Simulation summary

NbAg [P4/mmm, #123] by MACE-MPA-0 (machine-learned potential) -> elastic constant C11 227.8 GPa, elastic constant C12 98.89 GPa, elastic constant C13 111.2 GPa, elastic constant C33 185.1 GPa, elastic constant C44 77.49 GPa